DFT results

Ga7SeN8 (Cm), closely spaced dopants; GW (G₀W₀@r2SCAN); theoretical widest band gap in the vicinity of the Fermi level 1.879 eV; theoretical energy separation between the highest filled and lowest empty states 1.879 eV
ScCd3InO6 (R3m), neutral cadmium interstitial (Cd_i), supercell size: 44 atoms; r²SCAN; theoretical widest band gap in the vicinity of the Fermi level 0.571 eV; theoretical energy separation between the highest filled and lowest empty states 0.000 eV
Na3CoO2 (P42/mnm), Mg substituting for Na (11-fold site), 1 in 24; HSE; theoretical widest band gap in the vicinity of the Fermi level 1.393 eV; theoretical energy separation between the highest filled and lowest empty states 0.688 eV; total spin moment per cell 17 μB; highest spin moment of any atom 1.982 μB
selenium monosulfide (P212121), arsenic on the sulfur site (As_S) (site 2 of 2), 1/16 substitution; vdW-DF-C09; theoretical widest band gap in the vicinity of the Fermi level 0.847 eV; theoretical energy separation between the highest filled and lowest empty states 0.023 eV
Ca2Al2O5 (Ima2), Ti substituting for Al (4-fold site), 1 in 8; HSE (remark: doubtful); theoretical widest band gap in the vicinity of the Fermi level 2.664 eV
Cd5Zn3S6Te2 (R3m), antimony on the cadmium site (Sb_Cd) (site 5 of 5), 1/15 substitution; HSE; theoretical widest band gap in the vicinity of the Fermi level 0.541 eV; theoretical energy separation between the highest filled and lowest empty states 0.541 eV; total spin moment per cell 1 μB; highest spin moment of any atom 0.337 μB
Cd5Zn3Se6Te2 (R3m), Mg substituting for Zn (site 1 of 3), 1 in 9; HSE; theoretical widest band gap in the vicinity of the Fermi level 0.667 eV; theoretical energy separation between the highest filled and lowest empty states 0.667 eV
AgNCO (P21/m), Re substituting for Ag, 1 in 8; HSE; theoretical widest band gap in the vicinity of the Fermi level 2.086 eV; theoretical energy separation between the highest filled and lowest empty states 2.086 eV; total spin moment per cell 4 μB
RbKAuSb (P21/m), neutral rubidium vacancy (V_Rb), supercell size: 32 atoms; DSH; theoretical widest band gap in the vicinity of the Fermi level 1.254 eV; total spin moment per cell 1 μB; highest spin moment of any atom 0.215 μB
InAl4PAs4 (R3m); DSH; theoretical widest band gap in the vicinity of the Fermi level 1.631 eV; theoretical energy separation between the highest filled and lowest empty states 1.631 eV
CaCoF5 (C2/c), Sr substituting for Ca, 1 in 4; HSE (remark: not the ground state); theoretical widest band gap in the vicinity of the Fermi level 4.105 eV; theoretical energy separation between the highest filled and lowest empty states 4.105 eV; total spin moment per cell 16 μB; highest spin moment of any atom 3.291 μB
ZnAlNO (Pca21); r2SCAN+D3(BJ); theoretical widest band gap in the vicinity of the Fermi level 2.715 eV; theoretical energy separation between the highest filled and lowest empty states 2.715 eV